Compound	Space group	Case	Theory	Remark	Result
Ag₄ZnIn₂	C2/m, No. 12	(100) facet, 11.9 Å thick	HSE12s	doubtful	electronic DOS in a window of about ±0.2 eV centered on the Fermi energy 0.373 states/eV per atom
Cs₃ClBr₂	P-3m1, No. 164	(10-10) facet, 13.0 Å thick	HSE06	-	calculated direct band gap 4.065 eV